Q: What does PBE give for In3AlO6 (No. 8) (remark: doubtful: it includes the strain energy of another functional's geometry)?
A: The formation energy is -1.7 eV per atom.

Q: What does PBE+D4 give for Ga2TeSe (No. 187)?
A: The formation energy is -0.5 eV per atom.